{"formula": "film of Ba₂Nb₅O₉(001) (P4/mmm) on AlSb(110) (F-43m)", "xc": "r2SCAN+rVV10", "minimum distance across the interface d_min [Å]": 3.43, "dipole potential step across the interface [eV]": -2.33}